First-principles data

WC predicts that Mg3AlBS6 in Pmn21 (remark: doubtful: it includes the strain energy of another functional's geometry) has a mixing energy relative to Mg₃B₂S₆ and Mg₃Al₂S₆ in the Pnnm structure of 5.722 meV atom⁻¹.